Simulation summary

Calculations on the Mn interstitial in rhombohedral InSe with HSE06 yield a distance from the Mn atom to its nearest neighbour, Se (charge +2) of 2.73 Å and a distance from the Mn atom to its nearest neighbour, Se (charge 0) of 2.49 Å.